Computed values

amorphous InGaZnO4 of low density (4.75 g/cm³), H atom (neighbours Ga at 1.63 Å (which has 3 O), In at 2.25 Å (5 O); nearest O at 2.64 and 2.67 Å) at an O vacancy holding one H (charge +1; as H on metal; the missing O was bonded to 2 Ga and 1 Zn; nearest metals Zn at 2.0 Å, Ga at 2.5 Å, Ga at 3.3 Å, In at 3.6 Å and In at 3.7 Å) by HSE06 on r²SCAN geometries (remark: such values missed their lab check, which had only other elements; a learned potential made the glass; includes a lasting rearrangement of the glass) → ²H NMR quadrupolar coupling parameter C_Q 0.054 MHz, electric field gradient asymmetry parameter 0.36